- CdZnS₂ (space group P-4m2, no. 115), Cd-site Au (AuCd), biaxial ε_∥ = -1.5% on (001), doping level 1/8: DFT-PBE a 3.939 angstrom, length of lattice vector c 5.833 angstrom, ⟨d⟩ from the doped site to its 4 NNs 2.490 angstrom, relative change in volume per atom -0.359 %